We ran TASK on an O vacancy near the interface of amorphous Y2O3 on amorphous SiO2 (5.3 Å into the amorphous Y2O3 from interface 1, at a site bonded to 3 Y) (remark: one site in one model; a lower structure may be missing; the same calculation in HSE06 missed its lab check) and found that its (+2/+1) charge transition level above the VBM of amorphous Y2O3 is 3.22 eV.

We ran PBEsol on HSE06 geometries on a C dopant on a Si site adjacent to the Li interstitial in low quartz (silica) (charge 0, spin 1/2, about C1 symmetry, nucleus: O with 1 C at 1.35 Å and 1 Si at 1.64 Å, 1.35 Å from the atom with the most spin) and found that its isotropic hyperfine interaction with the oxygen-17 nucleus is -4.82 MHz, its A_dip(¹⁷O) (A∥ = A_iso + 2A_dip) is -18.1 MHz, its ¹⁷O C_Q is -8.94 MHz and its spin density integrated over the atom's Voronoi cell is 0.100 electrons.

We ran LAK on r²SCAN geometries on a Zn atom (bonded to 4 O; 3.82 Å from the defect) at an O vacancy (charge +2; the missing O was bonded to 1 In and 2 Zn; nearest metals Zn at 2.2 Å, In at 2.2 Å, Zn at 2.2 Å, Zn at 2.5 Å and Zn at 2.8 Å) in amorphous oxide of In and Zn in the atomic ratio 1:3 (remark: such values missed their lab check; a learned potential made the glass) and found that its QCC C_Q for Zn-67 is 15.7 MHz.

When an unsupported (-111) nanosheet comprising 6 cationic layers of m-Hf0.5Zr0.5O2 (P21/c) (Hf and Zr in alternate planes, with 2 H2O taken up on each face, doped with 1 La for Hf and 1 interstitial H per 44 Å² cell, dopants in the second cation layer at the face with the higher vacuum level before doping) is calculated with LDA on r²SCAN+rVV10 geometries (remark: not checked against measurements), the energy of solution of hexagonal La2O3 with uptake of H2O and formation of monoclinic HfO2 is 0.350 eV per La.

We ran PBE0-D3(BJ)/SMD//B3LYP-D4 with no outer waters and a literature proton hydration energy on the dissociation equilibrium [Cr(C2H7O7P2)(H2O)5]²⁺ ⇄ H⁺ + [Cr(C2H6O7P2)(H2O)4]⁺ + H2O in aqueous medium (ligand, in any protonation state: 1-hydroxyethane-1,1-diphosphonate) (remark: the same calculation in ωB97M-V/SMD missed its lab check; the method's mean absolute error on like measurements is 4.1 log units) and found that its acid dissociation constant (pKa) at 25 °C is -6.6.

We ran PBE0-D3(BJ)//ωB97X-D3(BJ) on the gas-phase dissociative ionization e⁻ + PtCl2(tmeda) → PtCl(tmeda) + Cl⁺ + 2 e⁻ (tmeda: tetramethylethylenediamine) (remark: not checked against measurements) and found that its 0 K thermochemical threshold energy is 17.01 eV.

We ran HSE06+D3(BJ) on interstitial oxygen near the interface between amorphous HfO2 and monolayer MoS2 (0.2 Å into the monolayer MoS2 from interface 2, bonded to 1 Hf + 1 S at charge 0, bonded to 1 H + 2 Hf at charge -2) (remark: one site in one model; this method missed its lab check) and found that its Fermi-contact term A_iso for Mo-95, atom of highest spin density, q = -1 is 17.0 MHz.

We ran HSE06 on r²SCAN geometries on a Ga atom (with a share of the trapped electrons; neighbours O at 1.90, 1.97 and 2.02 Å; nearest metal In at 3.17 Å; 1.74 Å from the defect) at an O vacancy (charge 0; the missing O was bonded to 1 In and 2 Ga; nearest metals Ga at 1.7 Å, Ga at 2.0 Å, In at 2.4 Å, In at 2.9 Å and Ga at 3.7 Å) in amorphous oxide of In and Ga in the atomic ratio 2:1 (remark: such values missed their lab check; a learned potential made the glass; it may ionize in a larger cell) and found that its ⁷¹Ga quadrupolar coupling constant C_Q is -17.1 MHz and its asymmetry parameter of the nuclear quadrupole interaction is 0.75.

We ran PBE0-D3(BJ)//ωB97X-D3(BJ) on the product complex of the gas-phase protolysis MoCp2Cl2 + HI → MoCp2ClI + HCl (spin multiplicity 1) (remark: not checked against measurements) and found that its ΔH(298 K) relative to separated reactants is -66.3 kJ mol⁻¹.

We ran DFT-PBEsol on the step along [010] on the (100) surface of Mo in Im-3m (unreconstructed, one layer high, from the vicinal (901) surface with terraces 14.1 Å wide) (remark: the same calculation in r2SCAN+rVV10 missed its lab check; not converged with the slab's thickness or the k-mesh) and found that its E_step per period along the step is 22 meV and its step energy per unit length is 7.2 meV/Å.

We ran DFT-r2SCAN on a Si vacancy with added 2 H near the interface of nitrided SiO2 on 4H-SiC(11-20) (4H-SiC side, 2.2 Å from interface no. 1) (remark: one site in one model; the same calculation in HSE06 missed its lab check) and found that its E(-1/-2) − E_V in terms of the 4H-SiC valence band edge is 1.87 eV.

When the band of the skeletal bend at C bonded to Al and O (mixed with the skeletal bend at Al bonded to 9 Al and C; motion of the slab's own bonds; one mode per cell) at the reacting site after the step Mo(CO)6 → Mo(CO)5* + CO* on clean (111) surface of aluminum (cell area 1.1 nm²) is calculated with r²SCAN+rVV10 (remark: not checked against measurements; the product may have lower forms), the infrared band strength per cell for out-of-plane polarisation is 0.0 km/mol.

We ran r²SCAN+rVV10 on Sr/Hf co-doped zinc-blende AlN (12.5% Sr and 12.5% Hf, as fractions of cation sites) (unstressed, disorder represented by a single Al36Sr6Hf6N48 quasirandom cell) and found that its effective number of nearest neighbors of Al is 3.9, its mean bond length of aluminum atoms is 1.915 Å, its effective number of nearest neighbors of Hf is 3.9, its mean bond length of hafnium atoms is 2.044 Å, its effective number of nearest neighbors of Sr is 4.0 and its mean bond length of strontium atoms is 2.385 Å.

When a bilayer of GaSe-type Ga2SeTe (Se-Ga-Ga-Te from the bottom) on GaSe-type Ga2SeTe (Te-Ga-Ga-Se from the bottom) with its upper layer shifted 5/12 of the cell's long diagonal from AbbA AccA stacking (sites lettered from the bottom, anions in capitals, AbbA BaaB is at 1/3) is calculated with r²SCAN+rVV10 (remark: not checked against measurements), the stacking energy relative to AbbA BaaB is 8.75 meV per unit cell and the van der Waals gap (distance between facing atomic planes) is 3.332 Å.

When a shorted capacitor of wurtzite Al0.67Sc0.33N (0001) between Mo(110) electrodes (8 cation planes thick, ordered alloy with zigzag chains of the rarer cation, bcc Mo strained to fit the film, abrupt single-domain model, with Nb in place of the metal of the electrode's first plane at its top interface, polarized away from the top interface, planes counted from the interface that the polarization points away from) is calculated with r²SCAN+rVV10 (remark: not checked against measurements), the layer-averaged cation Bader charge (cation layer 1) is 2.17 e, the layer-averaged cation Bader charge (cation layer 2) is 2.22 e, the layer-averaged cation Bader charge (cation layer 3) is 2.23 e, the layer-averaged cation Bader charge (cation layer 4) is 2.22 e, the layer-averaged cation Bader charge (cation layer 5) is 2.22 e and the layer-averaged cation Bader charge (cation layer 6) is 2.22 e.

When the Σ51 (117)[1-10] symmetric tilt grain boundary in fcc Cu (48-site bicrystal, 2.5 Å wide at its narrowest, GBs every 12 Å, 450 eV basis cutoff, strained along the GB normal at 0 K with lateral lattice constants fixed, ε = 0 at the pristine bicrystal length, positive = tensile) is calculated with RPBE, the tensile stress at 16.5% strain is 13.1 GPa.